| compound | symmetry | method | result |
|---|---|---|---|
| NbAlO₄ | #216 | r2SCAN meta-GGA | calculated minimum direct energy gap 5.68 eV |
| PuKRbBr₆ | #163 | r2SCAN+rVV10 | hole effective density of states (Nv) at room temperature 2.4e+20 cm⁻³; energy separation to the next valence band of the same spin 0.00 eV; energy offset to the valence-band maximum of the other spin channel 0.32 eV |
| PbZn₅Pr₂ | #63 | r2SCAN meta-GGA | n(Pb 6p) per atom summed over filled states 3.4; band center ε_6p − EF of occupied Pb states -2.09 eV |
| Pd8Pt2Ag | C2/m | r2SCAN meta-GGA | K0 187 GPa |
| C₈H₂₀Cu₃N₂O₁₄P₄ | #2 | r2SCAN+rVV10 shifted to the HSE06 gap | index of refraction at 589 nm approximately perpendicular to the bc-plane 1.61; n (λ = 589 nm, E at 6° to c) 1.67; n (λ = 589 nm, E at 29° to b) 1.69 |
| SrZr(PO4)2 | P-1 | r2SCAN meta-GGA | n(Zr 4d) per atom summed over filled states 1.7; centre of gravity of the occupied Zr 4d states with respect to the top of the valence band -3.95 eV; n(P 3p) per atom summed over filled states 1.0; centre of gravity of the occupied P 3p states with respect to the top of the valence band -4.82 eV; n(O 2p) per atom summed over filled states 5.0; centre of gravity of the occupied O 2p states with respect to the top of the valence band -2.57 eV |
| Sc₄GeS₂ | #63 | r2SCAN meta-GGA | electric field gradient (EFG) Vzz at germanium nuclei 7.09 ×10²¹ V/m²; asymmetry parameter of the electric field gradient at Ge 0.96; Ge quadrupolar coupling magnitude 33.6 MHz; max. NQR freq. (Ge) 5.16 MHz; electric field gradient (EFG) Vzz at sulfur nuclei -1.33 ×10²¹ V/m²; asymmetry parameter of the electric field gradient at S 0.75 |
| NpKCl₅ | #15 | r2SCAN+rVV10 shifted to the HSE06 gap | n (λ = 589 nm, E at 13° to c) 1.70; index of refraction along b at a wavelength of 589 nm 1.78; index of refraction at 589 nm along a principal axis tilted 37° from a 1.79 |
| MgZnZrO4 | Imma | r2SCAN meta-GGA | density of states effective mass for electrons 0.50 m₀; conduction band effective density of states Nc at room temperature 8.9e+18 cm⁻³; energy difference between the first and second conduction bands 0.68 eV; mh* 2.4 m₀; valence-band density-of-states effective mass 8.0 m₀; hole effective density of states (Nv) at room temperature 5.7e+20 cm⁻³ |
| Al₃Hf₂ | #43 | r2SCAN meta-GGA | ΔHf -0.48 eV per atom |
| Pu₂NaK₃O₆ | #12 | r2SCAN meta-GGA | effective mass of holes in the b direction 1.0 m₀; m* of holes at 4° from the a-axis 5.0 m₀; hole eff. mass (4° from ab-plane normal) 41 m₀ |
| AgYSeS | #166 | r2SCAN meta-GGA | electron band mass 0.40 m₀ |